First-principles data

the Σ13 (510)[001] symmetric tilt grain boundary in diamond-cubic C / r2SCAN meta-GGA (remark: from thin grains and few k-points, so it can be tenths of an eV off; a lower structure may exist) / topmost occupied level with respect to the bulk VBM: -0.50 eV / lowest unoccupied level with respect to the bulk conduction band bottom: -0.85 eV